{"formula": "HfN (hafnium nitride)", "sg": "P6_3/mmc, no. 194", "case": "-1.5% strain applied along the [0001] axis", "xc": "DFT (LDA)", "density of states within about 0.2 eV of the Fermi energy [states/eV per atom]": 0.247}
{"formula": "Rh3W", "sg": "P6_3/mmc, no. 194", "xc": "hybrid DFT (HSE06)", "density of states within about 0.2 eV of the Fermi energy [states/eV per atom]": 0.558, "modulus of rigidity (Hill average) [GPa]": 151.9, "Young's modulus (Voigt–Reuss–Hill average) [GPa]": 395.0, "elastic modulus C11 [GPa]": 524.4, "elastic modulus C12 [GPa]": 201.0, "elastic modulus C13 [GPa]": 233.6}
{"formula": "PdPtFe6", "sg": "Fm-3m, no. 225", "case": "+1.5% uniaxial deformation along [001], cell otherwise fixed", "xc": "WC", "density of states within about 0.2 eV of the Fermi energy [states/eV per atom]": 1.059, "spin polarization around the Fermi energy [%]": -69.77, "maximum site-projected spin moment [Bohr magnetons]": 2.720, "strain energy [meV per atom]": 2.095, "σ (uniaxial, tension positive) [GPa]": 3.154}
{"formula": "Mn2C", "sg": "Pnnm, no. 58", "xc": "MS-PBEl", "density of states within about 0.2 eV of the Fermi energy [states/eV per atom]": 0.453, "spin polarization around the Fermi energy [%]": -11.35, "maximum site-projected spin moment [Bohr magnetons]": 2.616}